Simulation summary

Q: What does DFT (r2SCAN) give for a Zn atom (bonded to 4 O; 2.51 Å from the defect) at interstitial H (charge -1; as H on metal; nearest metals Zn at 1.8 Å, In at 1.9 Å, Zn at 2.5 Å, In at 3.4 Å and Zn at 3.5 Å) in amorphous InGaZnO4 quenched at 3 K/ps (remark: such values missed their lab check; a learned potential made the glass; usually not the lowest form at this charge; includes a lasting rearrangement of the glass)?
A: The quadrupole coupling C_Q of ⁶⁷Zn is -15.8 MHz and the field-gradient asymmetry η is 0.74.

Task: estimate the DFT (r2SCAN) result for a Zn atom (bonded to 4 O; 3.08 Å from the defect) at an O vacancy (charge +2; the missing O was bonded to 2 Ga and 1 Zn; nearest metals Ga at 2.1 Å, Zn at 2.4 Å, Zn at 3.1 Å, Ga at 3.2 Å and Zn at 3.5 Å) in amorphous InGaZnO_x (In/Ga/Zn molar ratio 1/1/2) (remark: such values missed their lab check; a learned potential made the glass).
Answer: quadrupole coupling C_Q of ⁶⁷Zn -17.2 MHz and field-gradient asymmetry η 0.58

Task: estimate the HSE06 on r2SCAN geometries result for a Zn atom (bonded to 4 O at 1.91 to 2.04 Å) in amorphous In-Ga-Zn oxide (In:Ga:Zn = 1:3:6) (defect-free, quenched sample 1) (remark: such values missed their lab check; a learned potential made the glass).
Answer: quadrupole coupling C_Q of ⁶⁷Zn 19.5 MHz

Q: What does DFT (r2SCAN) give for a Zn atom (bonded to 4 O; 2.59 Å from the defect) at an O vacancy (charge 0; the missing O was bonded to 2 Ga and 2 Zn; nearest metals Ga at 1.6 Å, Ga at 1.7 Å, Zn at 2.6 Å, Zn at 2.8 Å and Zn at 3.3 Å) in amorphous GaZnO_x (Ga/Zn = 1/2) (remark: such values missed their lab check; a learned potential made the glass; includes a lasting rearrangement of the glass)?
A: The quadrupole coupling C_Q of ⁶⁷Zn is 27.6 MHz and the field-gradient asymmetry η is 0.81.

Task: estimate the DFT (r2SCAN) result for a Zn atom (bonded to 4 O; 3.75 Å from the defect) at an O vacancy holding two H (charge +2; as one H on metal and a hydroxyl; the missing O was bonded to 2 Ga and 1 Zn; nearest metals Ga at 1.7 Å, Ga at 2.1 Å, Zn at 2.2 Å, Zn at 3.3 Å and Zn at 3.5 Å) in amorphous GaZnO_x (Ga/Zn = 1/1) (remark: such values missed their lab check; a learned potential made the glass).
Answer: quadrupole coupling C_Q of ⁶⁷Zn 30.0 MHz and field-gradient asymmetry η 0.12

Q: What does LAK on r2SCAN geometries give for a Zn atom (bonded to 4 O at 1.96 to 2.02 Å) in amorphous InGaZnO_x (In/Ga/Zn molar ratio 3/1/2) (defect-free, melt-quenched sample 5) (remark: such values missed their lab check; a learned potential made the glass)?
A: The quadrupole coupling C_Q of ⁶⁷Zn is 32.7 MHz.

Task: estimate the LAK on r2SCAN geometries result for a Zn atom (bonded to 5 O; to 4 O without the defect; 3.04 Å from the defect) at interstitial H (charge -1; as a hydroxyl; nearest metals Ga at 2.5 Å, Ga at 2.6 Å, Zn at 2.7 Å, Zn at 2.7 Å and Zn at 3.0 Å) in amorphous In-Ga-Zn oxide (In:Ga:Zn = 2:1:2) (remark: such values missed their lab check; a learned potential made the glass; it may ionize in a larger cell; metals trap two of the electrons, and in HSE06 such forms are almost never as stable as charge +1; includes a lasting rearrangement of the glass).
Answer: quadrupole coupling C_Q of ⁶⁷Zn -23.6 MHz

Task: estimate the LAK on r2SCAN geometries result for a Zn atom (bonded to 4 O at 1.91 to 2.03 Å) (the highest in coupling of 3 such) in amorphous InZnO_x (In/Zn = 1/1) (defect-free, melt-quenched sample 1) (remark: such values missed their lab check; a learned potential made the glass; the sign means little, as η is near 1).
Answer: quadrupole coupling C_Q of ⁶⁷Zn 15.8 MHz

Q: What does LAK on r2SCAN geometries give for a Zn atom (bonded to 3 O; 3.33 Å from the defect) at an O vacancy holding one H (charge +1; as H on metal; the missing O was bonded to 4 Zn; nearest metals Zn at 1.7 Å, Zn at 2.1 Å, Zn at 2.7 Å, Zn at 2.7 Å and Ga at 3.2 Å) in amorphous Ga-Zn oxide (Ga:Zn = 1:5) (remark: such values missed their lab check; a learned potential made the glass)?
A: The quadrupole coupling C_Q of ⁶⁷Zn is 43.5 MHz.

Task: estimate the DFT (r2SCAN) result for a Zn atom (bonded to 5 O; to 4 O without the defect; 3.62 Å from the defect) at an O vacancy (charge 0; the missing O was bonded to 2 In and 3 Zn; nearest metals Zn at 2.0 Å, In at 2.0 Å, Zn at 2.1 Å, In at 2.2 Å and Zn at 2.5 Å) in amorphous In-Zn oxide (In:Zn = 1:2) (remark: such values missed their lab check; a learned potential made the glass; it may ionize in a larger cell).
Answer: quadrupole coupling C_Q of ⁶⁷Zn -11.8 MHz and field-gradient asymmetry η 0.48

Q: What does DFT (r2SCAN) give for a Zn atom (bonded to 4 O; to 5 O without the defect; 3.61 Å from the defect) at interstitial H (charge -1; as H on metal; nearest metals Zn at 1.7 Å, In at 1.9 Å, In at 2.9 Å, Zn at 3.1 Å and In at 3.5 Å) in amorphous In-Ga-Zn oxide (In:Ga:Zn = 5:1:3) (remark: such values missed their lab check; a learned potential made the glass; usually not the lowest form at this charge; includes a lasting rearrangement of the glass)?
A: The quadrupole coupling C_Q of ⁶⁷Zn is 41.5 MHz and the field-gradient asymmetry η is 0.17.

Task: estimate the r2SCAN with semicore states result for a Zn atom (bonded to 4 O at 1.89 to 2.09 Å) in amorphous InGaZnO_x (In/Ga/Zn molar ratio 4/2/3) (defect-free, melt-quenched sample 1) (remark: such values missed their lab check; a learned potential made the glass).
Answer: quadrupole coupling C_Q of ⁶⁷Zn -26.3 MHz